Simulation summary

HSEsol gives MnAl₅ in P6₃22 a calculated energy gap of 0.0 eV.